Simulation summary

Ga3Al2P2Sb3 (space group Cm), (010) surface, 4.1 Å film / N12-SX / ionisation energy 5.42 eV
TiHf₃O₈ (space group P4̄3m, cubic), N_O (3-fold site), substitution level 1/16 / PBEsol / net spin magnetic moment per cell 1 Bohr magnetons / maximum site-projected spin moment 0.552 Bohr magnetons
Sn7Si9 (space group Cm), neutral Si vacancy (site 4 of 9), 48-atom cell, Si-rich / PBEsol (remark: doubtful: a label or description may not fit the structure that was computed) / E_f -0.42 eV
NbS2, sheet / r2SCAN / DOS within ~0.4 eV of EF 0.479 states/eV per atom
Ni₃PtGeSi₃ (space group R3, rhombohedral) / HSE06 / DOS within ~0.4 eV of EF 0.273 states/eV per atom
Pd₆IrCo₅ (space group Cm, monoclinic), near pair / r2SCAN+rVV10 / DOS within ~0.4 eV of EF 0.850 states/eV per atom / spin polarization ratio near the Fermi energy -54.13 % / maximum site-projected spin moment 2.209 Bohr magnetons
Ni₇Fe₂ (space group P3̄1m, trigonal), (0001)-oriented surface, slab thickness = 6.0 Å / r2SCAN / net magnetization 1.28 Bohr magnetons per atom
HgZrS₂ (space group R3̄m, rhombohedral), (112̄0)-oriented surface, slab thickness = 5.4 Å / BLYP / calculated smallest direct gap 0.210 eV
Bi₂SrO₄ (space group R3̄m, rhombohedral), sheet, 2 ML / rVV10 / electron affinity χ 2.34 eV
YSc4In3N8 (space group Pm) / AM05 / calculated largest gap near EF 1.114 eV / calculated energy gap between occupied and unoccupied states 1.114 eV
CuAg₅Mg₂ (space group Pbam, orthorhombic), Au_Mg, substitution level 1/8 / optB86b-vdW / DOS within ~0.4 eV of EF 0.282 states/eV per atom
In₂Ta₃Se₆ (space group R32, rhombohedral), (101̄1)-oriented surface, slab thickness = 15.1 Å / LDA (remark: doubtful: it includes the strain energy of another functional's geometry) / surface energy σ 1.08 J m⁻²
Ir₄FeRu (space group Pmmm, orthorhombic) / HSE06 (remark: doubtful: it includes the strain energy of another functional's geometry) / E_form -0.04 eV atom⁻¹
Ag₆Sr₂Ba (space group P6/mmm, hexagonal), Zn_Ag, substitution level 1/18 / optPBE-vdW / DOS within ~0.4 eV of EF 0.432 states/eV per atom
Al₄GaP₄As (space group Cm, monoclinic) / TM (remark: doubtful) / me* 0.33 mₑ
HgMgS₂ (space group Pmc2₁, orthorhombic), (010)-oriented surface, slab thickness = 14.0 Å / r2SCAN / surface energy σ 0.25 J m⁻²
Pd₆Ca₂Si (space group R3̄m, rhombohedral) / PET-OMat-S (machine-learned potential) (remark: doubtful) / E_form -0.75 eV atom⁻¹
Cr₂YbSi₂ (space group I4/mmm, tetragonal), (100)-oriented surface, slab thickness = 3.7 Å / PBEsol / workfunction 4.13 eV
monoclinic tungsten trioxide (space group P2₁/c, monoclinic), Ti_W (site 2 of 2), substitution level 1/8 / PBEsol (remark: doubtful: the moment doesn't fit the electron count, so bands are partly filled on this k-mesh) / net spin magnetic moment per cell 1.343 Bohr magnetons / maximum site-projected spin moment 0.205 Bohr magnetons
inverse perovskite Sr₃GeO (space group Pnma, orthorhombic), Se_O, substitution level 1/8 / PBEsol / energy of substitution 3.20 eV
Cd₃LiKO₄ (space group Cm, monoclinic), Hg_Cd (site 2 of 3), 16.7% Hg doping / HSE06 / unit-cell edge length a 11.89 Å / b lattice parameter 3.625 Å / cell length c 8.591 Å / ⟨d⟩ from the doped site to its 4 NNs 2.269 Å / atomic volume change ΔΩ/Ω0 0.844 %
Ti₂HfSb (space group Cmcm, orthorhombic), (001)-oriented surface, slab thickness = 3.9 Å / r2SCAN+SOC / calculated electronic band gap 0.00 eV
GaZnRh₄Sc₂ (space group P4/mmm, tetragonal), neutral Zn_Rh, relative to the pure elements, supercell of 32 atoms / HSE06 (remark: doubtful: it includes the strain energy of another functional's geometry) / E_f 1.78 eV
CoPd (space group P-3m1), (10-10) surface, 6.8 Å film / r2SCAN / surface energy σ 1.81 J m⁻²